Simulation summary

At the RPBE//rev-vdW-DF2 level, the reaction Ir(EtCp)(chd)* → Ir(chd)* + (EtCp)* on Ir(111) precovered with 1.2 (EtCp) per nm² (1.61 nm² cell, chd: 1,3-cyclohexadiene) (remark: DFT didn't follow the whole path; the saddle is mainly another motion than the bond's breaking; the reactant is unbound in this method, so this means little) shows an activation energy (E_a) relative to the adsorbed reactant state of 1.49 eV. According to RPBE//rev-vdW-DF2, the decomposition of surface-bound CCHCHCHC(C)CHC to surface-bound CCHC(C)CHCHCC and H on Ru(0001) with 3.9 coadsorbed O atoms per nm² (1.02 nm² cell) has an activation energy (E_a) relative to the adsorbed reactant state of 1.78 eV and a difference in gas-referenced transition-state energy between the covered and clean surfaces (covered − clean) of 1.44 eV.